{"formula": "Cu substituting for Si near the interface between SiO2 and Si(001)", "case": "z = 3.6 Å into Si, with z = 0 at interface 1", "xc": "HSE06 hybrid DFT", "remark": "one site in one model", "Fermi energy relative to the Si VBM at which charge states 0 and -1 are equally stable [eV]": 0.30}
{"formula": "single Si vacancy in the near-interface region of Si4O5N2 on (001)-oriented Si", "case": "site with 4 bonded Si neighbours, 5.1 Å into Si from interface 1", "xc": "HSE06 hybrid DFT", "remark": "one site in one model; one charge is only metastable; this method missed its lab check", "Fermi energy relative to the Si VBM at which charge states -1 and -2 are equally stable [eV]": 1.25, "E_C − E_t (-1/-2, Si) [eV]": -0.12, "(-1/-2) charge transition level above the VBM of amorphous Si4O5N2 [eV]": 3.76, "trap depth below the conduction band of amorphous Si4O5N2, -1/-2 transition [eV]": 2.25}
{"formula": "P on Si's site with added H near the interface of HfO2/SiO2 on Si(001)", "case": "depth 2.1 Å in the Si, upper (001) face against SiO2, interface 1", "xc": "TASK", "remark": "one site in one model; one charge is only metastable; includes a wider rearrangement of the stack; the same calculation in HSE06 missed its lab check", "Fermi energy relative to the Si VBM at which charge states +2 and +1 are equally stable [eV]": 1.28, "Fermi energy relative to the Si VBM at which charge states +2 and 0 are equally stable [eV]": -0.44, "Fermi energy relative to the Si VBM at which charge states +1 and 0 are equally stable [eV]": -2.16}
{"formula": "V_N carrying 2 extra F atoms near the Si2N2O/Si(001) heterointerface", "case": "z = 0.2 Å into Si, with z = 0 at interface 1", "xc": "HSE06 hybrid DFT", "remark": "one site in one model; this method missed its lab check", "Fermi energy relative to the Si VBM at which charge states +2 and +1 are equally stable [eV]": 0.16}
{"formula": "interstitial O near the HfO2/Si(001) interface", "case": "interface 2, HfO2 against the lower (001) face of Si, 0.6 Å into the Si, bonded to 2 Si when charged +2, to 2 Si when charged 0", "xc": "r2SCAN meta-GGA", "remark": "one site in one model; a metastable level in HSE06; the same calculation in HSE06 missed its lab check", "Fermi energy relative to the Si VBM at which charge states +2 and +1 are equally stable [eV]": 0.74}
{"formula": "N substituting for Si near the interface between Si3N4 and Si(001)", "case": "z = 2.1 Å into Si, with z = 0 at interface 1", "xc": "r2SCAN meta-GGA", "remark": "one site in one model; one charge is only metastable; includes a wider rearrangement of the stack; the same calculation in HSE06 missed its lab check", "Fermi energy relative to the Si VBM at which charge states -1 and -2 are equally stable [eV]": 0.83}